Ti<sub>5</sub>AlSb<sub>2</sub> (titanium aluminum antimonide) in I4/mcm, #140, (101) surface, 9.2 Å slab; HISS; electron work function: 3.83 eV
RuIr2Si2 in P-3m1, (0001) surface, 10.2 Å film; HSE; electron work function: 4.96 eV
Fe2Co2Ge, (0001) film, about 12 Å thick (on the ordered crystal's own axes), with Ru for the outermost Fe; GGA-PBEsol; electron work function: 4.31 eV
Co<sub>3</sub>Ni<sub>2</sub>Si<sub>5</sub> (cobalt nickel silicide) in P4/mmm, #123, (110) surface, 3.9 Å slab; DFT-LDA; electron work function: 5.26 eV
Mg-Hf-Zr-Ag compound MgHfZrAg, (110) film, ~9 Å thick, outermost Ag replaced by Zn; DFT-LDA; electron work function: 3.95 eV
Nb-W-Mo compound Nb<sub>2</sub>WMo<sub>8</sub> in C2/m, #12, (110) surface, 9.3 Å slab; r2SCAN+SOC; electron work function: 3.67 eV
NaAlP<sub>2</sub>Se<sub>6</sub>, neutral Va<sub>Al</sub> in a sheet, 40-atom supercell; TM; electron work function: 6.06 eV
AgTl<sub>2</sub>VCl<sub>6</sub> (silver thallium vanadium chloride), (10-10) film, film thickness ~12 Å, plane indexed on the ordered lattice, F replacing the outermost Cl atoms; GGA-PBEsol; electron work function: 4.46 eV
Mg-Sc-Hf compound MgSc<sub>2</sub>Hf in P4/mmm, #123, (110) surface, 11.3 Å slab; GGA-PBEsol; electron work function: 3.52 eV
BaSrCuGe (barium strontium copper germanide), (11-20) film, film thickness ~9 Å, plane indexed on the ordered lattice, Li replacing the outermost Ba atoms; GGA-PBEsol; electron work function: 3.10 eV
Y2CrMoCSi2 in Cm, (010) surface, 9.3 Å film; vdW-DF2; electron work function: 3.61 eV
MgB<sub>2</sub> (magnesium boride), (10-11) film, thickness: approx. 11 Å; MS1; electron work function: 3.34 eV
Nb-Mo-Co compound NbMoCo<sub>4</sub> in P-3m1, #164, (10-10) surface, 12.1 Å slab; HSEsol (remark: doubtful); electron work function: 4.32 eV
WInO4 in P21/c, (010) surface, 7.2 Å film; GGA-PBEsol; electron work function: 5.45 eV
YRh<sub>3</sub>P (yttrium rhodium phosphide) in I4mm, #107, (100) surface, 3.9 Å slab; HSE; electron work function: 4.13 eV
AgPSe in Pnma, #62, (100) surface, 6.1 Å slab; r²SCAN; electron work function: 4.59 eV
Fe-Co compound FeCo<sub>8</sub> in I4/mmm, #139, (100) surface, 3.7 Å slab; vdW-DF-cx+SOC; electron work function: 4.53 eV
Mg-Y compound MgY<sub>2</sub> in Cmcm, #63, (001) surface, 10.8 Å slab; r²SCAN; electron work function: 3.45 eV
PtNiCu3 in Imm2, (010) surface, 3.5 Å film; r²SCAN; electron work function: 4.73 eV
Hf<sub>2</sub>PdH<sub>2</sub> (hafnium palladium hydride) in I4/mmm, #139, (101) surface, 6.1 Å slab; rMS-RPBEl; electron work function: 3.20 eV
Mg2Si in Fm-3m, (311) surface, 17.2 Å film; GGA-PBEsol; electron work function: 3.86 eV
Mg3YZn3 in P63/m, (0001) surface, 9.1 Å film; N12-SX; electron work function: 3.55 eV
Sr3Zn2Sn2 in Immm, (100) surface, 11.4 Å film; GGA-PBEsol; electron work function: 3.29 eV
GdPdSb (gadolinium palladium antimonide), (10-10) film, ~8 Å thick, outermost Pd replaced by Au; HSE; electron work function: 4.66 eV
UReB<sub>4</sub> (uranium rhenium boride) in Cmmm, #65, (010) surface, 4.6 Å slab; r²SCAN; electron work function: 3.23 eV
Ta-Nb-Ni-Al compound TaNbNi<sub>2</sub>Al<sub>4</sub> in Cm, #8, (010) surface, 5.6 Å slab; HSE; electron work function: 4.36 eV
BaSrZn2Sn2 in P-3m1, (11-20) surface, 6.9 Å film; HSE; electron work function: 3.56 eV
Ni<sub>7</sub>GaP<sub>2</sub> (nickel gallium phosphide) in I4/mmm, #139, (100) surface, 3.6 Å slab; optPBE-vdW; electron work function: 4.91 eV
Eu<sub>3</sub>Bi<sub>2</sub>S<sub>4</sub>F<sub>4</sub> in I4/mmm, #139, sheet, 1 layer thick; rVV10; electron work function: 3.38 eV
Zr<sub>3</sub>VIn<sub>2</sub>C<sub>2</sub> (zirconium vanadium indium carbide) in P3m1, #156, (11-20) surface, 4.9 Å slab; DFT-LDA; electron work function: 3.81 eV
Mg-Ir compound MgIr<sub>8</sub>, (110) film, film thickness ~12 Å, {100}-oriented with respect to the parent cubic axes, Ru in place of the outermost Ir; r²SCAN; electron work function: 4.90 eV
Ta2Al in I4/mcm, (101) surface, 17.8 Å film; r²SCAN; electron work function: 4.17 eV